Calculated properties

Calculations on trigonal ordered AlP0.5Sb0.5 (P3m1, No. 156) with r2SCAN yield a bulk modulus of 68 GPa. Calculations on monoclinic TiTa2W4 (C2/m, No. 12) with EAM (force field) yield a bulk modulus of 233 GPa.